DFT-PBEsol gives ZnSiO3 in Ibam (-1.5% biaxial strain in the (001) plane) a first-shell O bond distance (max.) of 1.643 Å and a relative change in the (001) interplanar spacing of -0.348 %.

DFT-PBE gives VO2(B) in C2/m (-1% biaxial strain in the (100) plane) a first-shell O bond distance (max.) of 2.127 Å and a relative change in the (100) interplanar spacing of 1.088 %.

DFT-PBE gives SiO2 in C2/c (+0.8% isotropic strain within the (010) plane) a first-shell O bond distance (max.) of 1.638 Å and a relative change in the (010) interplanar spacing of 0.291 %.

DFT-PBE predicts that HfZr3O8 in Pmmm (at 9 GPa) has a first-shell O bond distance (max.) of 2.185 Å and a volumetric strain of -3.403 %.

DFT-PBE predicts that NbRu3O8 in Cmmm (-2% biaxial strain in the (100) plane) has a first-shell O bond distance (max.) of 2.070 Å and a relative change in the (100) interplanar spacing of 0.907 %.

DFT-PBEsol gives BaSrCuO3 in Imm2 (-2.25% isotropic strain within the (001) plane) a first-shell O bond distance (max.) of 1.975 Å and a relative change in the (001) interplanar spacing of 1.639 %.

DFT-PBEsol gives orthorhombic perovskite BaTiO3 (-1.2% isotropic strain within the (001) plane) a first-shell O bond distance (max.) of 1.964 Å and a relative change in the (001) interplanar spacing of 0.655 %.

DFT-PBE predicts that SnWO5 in Pmn21 (-1% isotropic strain within the (001) plane) has a first-shell O bond distance (max.) of 2.103 Å and a relative change in the (001) interplanar spacing of 1.106 %.

DFT-PBEsol predicts that post-perovskite CaIrO3 (-0.8% isotropic strain within the (001) plane) has a first-shell O bond distance (max.) of 2.028 Å and a relative change in the (001) interplanar spacing of 0.465 %.

DFT-PBEsol predicts that Ti2SO in Imm2 (+1% [100] uniaxial strain) has a first-shell O bond distance (max.) of 2.209 Å and a strain averaged over the two transverse directions of -0.295 %.

DFT-r2SCAN predicts that HfNb3O8 in Immm (+3.6% isotropic strain within the (010) plane) has a first-shell O bond distance (max.) of 2.242 Å and a relative change in the (010) interplanar spacing of -1.817 %.

DFT-r2SCAN predicts that Ti3O5 in C2/m (+1% isotropic strain within the (100) plane) has a first-shell O bond distance (max.) of 2.171 Å and a relative change in the (100) interplanar spacing of -1.051 %.